Calculated properties

## amorphous TiSi2O6, one NO molecule, at one cell's bottleneck, in a ring of 3 Ti, 4 Si and 7 O atoms, centred 2.12 Å from the nearest atom of the undisturbed glass, closest contact O to O 2.47 Å
transition-state theory on r2SCAN+rVV10 results
remark: not checked against measurements; a learned potential made the glass; the search can miss sites where the gas takes an electron or reacts; the top is approximate, as no saddle converged; uncertain by an order of magnitude or more; a real film may be far more permeable
log10 of the permeability in mol/(m s Pa) (that cell's, dilute gas, 200 °C): -24.0
log10 of the permeability in mol/(m s Pa) (that cell's, dilute gas, 400 °C): -21.3
log10 of the permeability in mol/(m s Pa) (that cell's, dilute gas, 900 °C): -18.5

## homogeneous gas reaction in which Ir(CH2CHCH2)(CO)2 oxidatively adds CH4 to afford IrH(CH2CHCH2)(CH3)(CO)2
transition-state theory with Eckart tunneling on PW6B95-D3(BJ)//ωB97X-D3(BJ) results
remark: the same calculation in ωB97M-V missed its lab check on rates; may be far slower at low pressure
log10 of the rate constant in cm³ molecule⁻¹ s⁻¹ (100 °C, high-pressure limit): -33.5
log10 of the rate constant in cm³ molecule⁻¹ s⁻¹ (200 °C, high-pressure limit): -29.1
log10 of the rate constant in cm³ molecule⁻¹ s⁻¹ (300 °C, high-pressure limit): -26.3
log10 of the rate constant in cm³ molecule⁻¹ s⁻¹ (400 °C, high-pressure limit): -24.2

## entrance-channel complex of the gas-phase RhCl(PF3) + PH3 → RhH(PH2)Cl(PF3) oxidative addition, triplet spin state
r2SCAN-D4//ωB97X-D3(BJ) results
remark: not checked against measurements
enthalpy at 298 K relative to the separated reactants: -115.1 kJ/mol

## porous low-k organosilicate glass (SiCOH) with two methyl groups per three Si atoms (simulated as Si27C18O45H54), reaction Si-O + CH3OH → Si-OCH3 + H-O of one molecule with one Si-O bond, attack on the Si of an SiO4 unit at one 1.61 Å bond chosen for a low saddle point, leaving O shared by 2 Si with a bridging angle of 148°
rev-vdW-DF2 on r2SCAN+rVV10 geometries results
remark: the same calculation in r2SCAN+rVV10 missed its lab check on reaction energies; the glass is a bond-switching model
reaction energy (from the free gas and the empty glass, negative if favourable): -0.23 eV

## gaseous SiH2(vinyl), name: dihydrido(vinyl)silicon
G0W0@ωB97X-D3(BJ)//ωB97X-D3(BJ) results
remark: not checked against measurements
binding energy of occupied level 1 (counted from the highest, with levels of like energy grouped): 8.1 eV
binding energy of occupied level 2 (counted from the highest, with levels of like energy grouped): 10.6 eV
binding energy of occupied level 3 (counted from the highest, with levels of like energy grouped): 11.0 eV
binding energy of occupied level 4 (counted from the highest, with levels of like energy grouped): 11.9 eV
binding energy of occupied level 5 (counted from the highest, with levels of like energy grouped): 12.6 eV
binding energy of occupied level 6 (counted from the highest, with levels of like energy grouped): 14.4 eV

## rutile tin dioxide (space group P42/mnm, no. 136), Ir incorporated on the Sn sublattice, total magnetic moment 2 μB for q = +1 and 1 μB for q = 0
DD-r2SCAN results
transition level above valence band (+1/0): 2.19 eV
transition level below conduction band (+1/0): 1.80 eV

## H-terminated 4H-SiC(0001) with one H per surface Si, reaction Si-H* + InMe3 → Si-InMe2* + CH4 (ligand exchange on a hydrogen-ended surface), cell area 0.98 nm²
rev-vdW-DF2//r2SCAN+rVV10 results
remark: not checked against measurements; on the hexagonally stacked one of this polytype's two terraces
activation barrier (from the adsorbed state): 1.61 eV
transition-state energy (relative to the separated reactants): 1.21 eV
reverse barrier (from the adsorbed products): 2.26 eV
overall barrier (largest rise from any state to a later one, desorption included): 1.61 eV

## CuPd (space group Pm-3m), in tension along [100], other stresses relaxed
RPBE results
remark: so low a stress is rough, and there may be a later peak; past the first instability in r2SCAN
true tensile stress (at 8.4% tensile strain): 1.23 GPa
true tensile stress (at 8.8% tensile strain): 1.20 GPa
true tensile stress (at 10% tensile strain): 0.95 GPa

## amorphous oxide with a metal composition of In:Ga:Zn = 2:3:1, Ga atom (bonded to 5 O at 1.83 to 2.04 Å), defect-free, melt-quenched sample 5
LAK on r2SCAN geometries results
remark: such values missed their lab check; a learned potential made the glass
quadrupole coupling C_Q of ⁷¹Ga: -13.3 MHz

## ZrSiO4 (space group I41/amd), Y on Zr's site, charge 0, spin 1/2, about C1 symmetry, nucleus: Si with 4 O at 1.60 to 1.66 Å, 1.66 Å from the atom with the most spin
DD-PBE0 on HSE06 geometries results
remark: the defect's images may have set the spin's place; the isotropic part lacks core polarization
isotropic ²⁹Si hyperfine coupling a: 23.7 MHz
axial ²⁹Si hyperfine coupling b (A∥ = a + 2b): -0.86 MHz

## α-cristobalite SiO2(101) slab bearing 4.9 single silanols (≡Si-OH) per square nanometer of surface, band of the Si-O stretch of OH bonded to Si (mixed with the bend of OH bonded to Si; motion of the slab's own bonds; the lower in wavenumber of 2 such; 3 modes per cell) at the reacting site before the step O-SiMe3* + [AlMe2(OiPr)]2 → O-Al2Me3(OiPr)2* + SiMe4 (earlier: SiMe3(NMe2) binds at O-H and loses NMe2 as HNMe2), 1.6 nm² surface cell
DFT (PBEsol) results
mean length of the stretching bonds: 1.640 Å

## Mn2/Ta(110), lowest-energy structure lying parallel to the surface
r2SCAN+rVV10 results
shortest Mn-Mn distance within the cluster: 2.99 Å
shortest distance to a surface Ta atom: 2.63 Å
net Bader charge on the cluster: -0.08 e
net Hirshfeld spin moment on the cluster: 8.4 μB
adhesion energy against the free cluster frozen in this shape (positive if bound): 6.59 eV

## Nb4N3 (space group I4/mmm, no. 139), fluorine trapped by the nitrogen vacancy, symmetry-distinct N site of lowest energy, F–Nb coordination number 6, vacancy creation included, F2 gas and elemental N as reservoirs
DFT (r2SCAN) results
remark: not checked against measurements
solution energy (without zero-point energy): 0.35 eV
solution energy (with zero-point energy): 0.37 eV

## clean InAs (110) facet, reaction CBr4(g) → CBr3* + Br* (dissociative adsorption; CBr3 goes to the In atom and Br to the As atom) at two bonded surface atoms (bare In and bare As), 1.57 nm² supercell
RPBE//r2SCAN+rVV10 results
remark: not checked against measurements; other bonds change too
reaction energy (from the separated reactants to the product): 0.45 eV

## bare (0001) surface of β-Si3N4 in a reconstructed form, one impact of a neutral 25 eV H atom, along the surface normal, targeted 0.1 Å off the highest Si atom, path 0.10 Å from Si (0.6 Å below the top) and 1.66 Å from N (at the top), 0 K slab, depth zero at the host's highest atom, positive downward
r2SCAN molecular dynamics results
remark: the pseudopotentials make the closest collision's repulsion too low; one trajectory, not a mean
gain in potential energy (at 5.7 fs): 0.29 eV
gain in potential energy (at 6.6 fs): 0.16 eV
gain in potential energy (at 7.6 fs): 0.32 eV
gain in potential energy (at 8.6 fs): 0.53 eV
gain in potential energy (at 49.7 fs): 1.29 eV

## orthorhombic tantalum(V) nitride, F at an interstitial site
DD-RSH-CAM results
remark: a lower state may be missing; the guest may have taken a host atom's site; this method missed its lab check
highest stable charge: 5 e

## wurtzite GaN (space group P63mc), Rh on Ga's site, charge +1, spin 1/2, about C1 symmetry, nucleus: Ga with 4 N at 1.93 to 1.94 Å, 3.27 Å from the atom with the most spin
PBEsol on HSE06 geometries results
remark: the isotropic part lacks core polarization
isotropic ⁶⁹Ga hyperfine coupling a: 36.6 MHz
axial ⁶⁹Ga hyperfine coupling b (A∥ = a + 2b): 4.37 MHz

## vitreous WO3, reaction W-O + H2S → W-SH + H-O of one molecule with one W-O bond, one representative site, d(W–O) = 1.93 Å, ∠W–O–W = 109°, attacked W bound to 6 O, leaving O to 2 W
PBE0-D3(BJ) on r2SCAN+rVV10 geometries results
remark: barely checked against measurements; a learned potential made the glass; its cells are open ones, with large voids; probably about 0.2 eV too low, to judge by coupled cluster on molecules; the search is unsure in glasses with a metal; the attacked bond doesn't fully break; a higher saddle may lie on the way
transition-state energy (relative to the free gas and the empty glass): 0.71 eV
activation barrier (from the molecule's lowest state beside the bond): 1.26 eV

## a free-standing (101) film of 6 cation layers cut from tetragonal (P42/nmc) HfO2, indexed on a 3.6 × 3.6 × 5.2 Å cell, bare, doped with 1 Ba for Hf and 1 O vacancy per 45 Å² cell, dopants in the middle layers
PBEsol on r2SCAN+rVV10 geometries results
remark: not checked against measurements; includes the doped film's leaving its phase
solution energy (taking up rock-salt BaO and giving off monoclinic HfO2): -0.086 eV per Ba
magnitude of the change on doping in the vacuum-level step: 0.44 eV

## reaction Al(CH3CH(CH2)CH3)3* → Al(CH3CH(CH2)CH3)2* + CH3CH(CH2)CH3* on Al-terminated RuAl(100) precovered with 1.2 dmbd per nm², 1.61 nm² cell, dmbd: 2,3-dimethylbutadiene
r2SCAN+rVV10//rev-vdW-DF2 results
remark: the same calculation in rev-vdW-DF2 missed its lab check on clean surfaces' barriers
activation barrier from the adsorbed reactant: 1.15 eV

## the reaction H2* → 2 H* on Ir(111) precovered with 7.8 CO per nm², 1.03 nm² cell
rev-vdW-DF2 results
remark: not checked against measurements
reaction energy (each species adsorbed separately): -0.71 eV

## bare Co(0001), surface Co atom (bonded to 9 Co, and to S of the adsorbate; 0.1 Å above the adsorbate-free surface's top heavy atom; one of 2 alike) beside intact adsorbed PhSH, coverage 1.19 per nm²
PBEsol ΔSCF on r2SCAN+rVV10 geometries results
remark: its lab check passed, but had no case like this; at best metastable, as a reacted form is lower; about the mean of a spin-split line
core-level Co 2p3/2 binding-energy shift (relative to the substrate's own line): -0.13 eV

## oxygen vacancy (V_O) close to the interface between amorphous Al2O3 and amorphous SiO2, 5.2 Å deep in a-Al2O3, measured from interface 1
TASK results
remark: one site in one model; a metastable level in HSE06; the same calculation in HSE06 missed its lab check
transition level above valence band of amorphous Al2O3 (0/-1): 4.76 eV
transition level above valence band of amorphous Al2O3 (-1/-2): 4.41 eV

## BN (space group F-43m), Be on B's site next to a vacancy of N, charge +1, spin 1/2, about C3v symmetry, nucleus: Be with 3 N at 1.60 Å, part of the defect, 2.85 Å from the atom with the most spin
hybrid DFT (HSE06) results
principal ⁹Be hyperfine value (smallest in size): -0.48 MHz
principal ⁹Be hyperfine value (middle in size): -0.48 MHz
principal ⁹Be hyperfine value (largest in size): -5.32 MHz